Cs₂TlVSe₄ (space group I-42m, No. 121), Pb_Tl, substituted fraction x = 1/4 by TASK → computed widest band gap in the vicinity of the Fermi level 1.385 eV, computed gap between the highest occupied and lowest unoccupied levels 0.295 eV
Cd₂HgZnS₄ (space group P1, No. 1) by HSE06 → computed widest band gap in the vicinity of the Fermi level 1.717 eV, computed gap between the highest occupied and lowest unoccupied levels 1.717 eV
In₂GaN₃ (space group C222₁, No. 20) by r²SCAN+D3(BJ) → computed widest band gap in the vicinity of the Fermi level 0.427 eV, computed gap between the highest occupied and lowest unoccupied levels 0.427 eV
In₄GaAl₂As₇ (space group R3m, No. 160), neutral Inᵢ, 42-atom simulation cell by HSE06 → computed widest band gap in the vicinity of the Fermi level 0.492 eV, computed gap between the highest occupied and lowest unoccupied levels 0.000 eV
Cd₆Hg₂PS₇ (space group Cmm2, No. 35), intermediate pair by r²SCAN (remark: doubtful: the moment doesn't fit the electron count, so bands are partly filled on this k-mesh) → computed widest band gap in the vicinity of the Fermi level 0.808 eV, computed gap between the highest occupied and lowest unoccupied levels 0.000 eV
Cd₂HgSeTe₂ (space group Cm, No. 8) by rSCAN → computed widest band gap in the vicinity of the Fermi level 0.409 eV, computed gap between the highest occupied and lowest unoccupied levels 0.409 eV
WMoSTe₃ (space group P3m1, No. 156), Sb_S (next to 3 Mo), substituted fraction x = 1/6 by HSE06 → computed widest band gap in the vicinity of the Fermi level 0.201 eV, computed gap between the highest occupied and lowest unoccupied levels 0.000 eV
calcium metasilicate-walstromite, Se_O (site 1 of 9), substituted fraction x = 1/36 by HSE06 → computed widest band gap in the vicinity of the Fermi level 5.109 eV, computed gap between the highest occupied and lowest unoccupied levels 5.109 eV